Computed values

otavite (CdCO3) (space group R-3c) by r2SCAN+rVV10 → reciprocal of the direction-averaged inverse hole effective mass 1.776 m0
TiTaVSi6 (space group P2), -3% (001) biaxial strain by DFT (r2SCAN) → cell volume per atom 13.0 Å3/atom
ordered PbSe0.4Te0.6 (space group C2/m), -1% (001) biaxial strain by DFT (PBEsol) → E(ε) − E(0) 2.035 meV/atom, direction-averaged in-plane stress σip (positive for tension) -1.035 GPa
Pb2SnSeTe2 (space group Cm), -2.25% (100) biaxial strain, out-of-plane dimension fixed by DFT (PBEsol) → E(ε) − E(0) 10.62 meV/atom, direction-averaged in-plane stress σip (positive for tension) -2.517 GPa